First-principles data

DFT (PBEsol) run on TaV2Si6 [C222] finished: electronic density of states near the Fermi level (within about 0.4 eV) = 0.411 states/eV per atom
mBEEF run on TaZr4Hf3N8 [P3m1], oxygen replacing nitrogen (ON) (site 3 of 8), O doping level: 12.5% finished: electronic density of states near the Fermi level (within about 0.4 eV) = 0.304 states/eV per atom
rev-vdW-DF2 run on BiCuCa [P4/nmm], tin replacing bismuth (SnBi), sublattice concentration 1/8 finished: electronic density of states near the Fermi level (within about 0.4 eV) = 0.195 states/eV per atom
vdW-DF2 run on TiZrHf4N6 [P3] finished: electronic density of states near the Fermi level (within about 0.4 eV) = 0.294 states/eV per atom
TM run on Mo5Ge3C [P63/mcm], neutral C vacancy, 36-atom cell finished: electronic density of states near the Fermi level (within about 0.4 eV) = 0.811 states/eV per atom
vdW-DF2 run on YNiO3 [Pnma], Pd substituting for Y, 1 in 8 (remark: doubtful: the cells may differ in a second way, such as a distortion that only some of them made, so their differences needn't come from the stated change) finished: electronic density of states near the Fermi level (within about 0.4 eV) = 0.244 states/eV per atom, spin polarization near the Fermi level = 4.17 %, largest local spin magnetic moment μ_spin = 1.159 μB
LAK run on L12 TiPt3 [Pm-3m], Zr substituting for Pt, 16.7% Zr finished: electronic density of states near the Fermi level (within about 0.4 eV) = 0.759 states/eV per atom
r2SCAN meta-GGA run on Au2Pd3Cr [P2/m] finished: electronic density of states near the Fermi level (within about 0.4 eV) = 0.795 states/eV per atom, largest local spin magnetic moment μ_spin = 3.598 μB
vdW-DF3-opt1 run on Al5InN5As [P3m1], carbon replacing nitrogen (CN) (site 1 of 5), sublattice concentration 1/15 finished: electronic density of states near the Fermi level (within about 0.4 eV) = 0.066 states/eV per atom
DFT (PBEsol) run on Bi5Ca8S [I-4], lead replacing bismuth (PbBi) (site 1 of 2), sublattice concentration 1/10 finished: electronic density of states near the Fermi level (within about 0.4 eV) = 0.376 states/eV per atom
DFT (PBEsol) run on Ga6Ni4Ba [P-6m2], neutral gallium-site vacancy (VGa) (11-fold site), cell size N_atoms = 33 finished: electronic density of states near the Fermi level (within about 0.4 eV) = 0.486 states/eV per atom
r²SCAN-L run on ZnCu3Au12 [P4/mmm] (remark: doubtful) finished: electronic density of states near the Fermi level (within about 0.4 eV) = 0.319 states/eV per atom
BEEF-vdW run on MnV2Ti2 [Fmmm] finished: electronic density of states near the Fermi level (within about 0.4 eV) = 1.314 states/eV per atom
r2SCAN meta-GGA run on Ba6O5F [C2/m], sulfur replacing oxygen (SO) (site 3 of 3), sublattice concentration 1/15 finished: electronic density of states near the Fermi level (within about 0.4 eV) = 0.190 states/eV per atom
r2SCAN meta-GGA run on In3Ca2 [Fdd2] finished: electronic density of states near the Fermi level (within about 0.4 eV) = 0.430 states/eV per atom
vdW-DF3-opt1 run on Ag4Sc [I4/m] finished: electronic density of states near the Fermi level (within about 0.4 eV) = 0.338 states/eV per atom
rVV10 run on Al2NiNb [P4/mmm], silicon replacing aluminum (SiAl), sublattice concentration 1/16 finished: electronic density of states near the Fermi level (within about 0.4 eV) = 0.399 states/eV per atom
TM run on ZnCuNiY [R3m] finished: electronic density of states near the Fermi level (within about 0.4 eV) = 0.587 states/eV per atom
r2SCAN meta-GGA run on Fe5Si3 [P6_3/mcm], beryllium replacing silicon (BeSi), sublattice concentration 1/12 finished: electronic density of states near the Fermi level (within about 0.4 eV) = 0.662 states/eV per atom, spin polarization near the Fermi level = -59.69 %, total magnetic moment per cell = 39.07 μB, largest local spin magnetic moment μ_spin = 2.775 μB
BEEF-vdW run on Ni2Zr2Si3 [P2_1/m], hafnium replacing zirconium (HfZr) (9-fold site), sublattice concentration 1/8 finished: electronic density of states near the Fermi level (within about 0.4 eV) = 0.469 states/eV per atom
r²SCAN+D3(BJ) run on PtSc3C [Imma], neutral carbon-site vacancy (VC), cell size N_atoms = 30 finished: electronic density of states near the Fermi level (within about 0.4 eV) = 0.813 states/eV per atom
r²SCAN+D3(BJ)-ATM run on NbTi5C2N4 [P3m1], neutral niobium-on-titanium antisite defect (NbTi) (site 4 of 5), cell size N_atoms = 48 (remark: doubtful: the cells may differ in a second way, such as a distortion that only some of them made, so their differences needn't come from the stated change) finished: electronic density of states near the Fermi level (within about 0.4 eV) = 0.316 states/eV per atom
r2SCAN meta-GGA run on Ti2LaSrO6 [I-42m], neutral titanium-site vacancy (VTi), cell size N_atoms = 40 finished: electronic density of states near the Fermi level (within about 0.4 eV) = 0.000 states/eV per atom
HSE06 hybrid DFT run on Zn8AgMg3 [P3m1], neutral zinc-site vacancy (VZn) (site 2 of 4), cell size N_atoms = 36 finished: electronic density of states near the Fermi level (within about 0.4 eV) = 0.202 states/eV per atom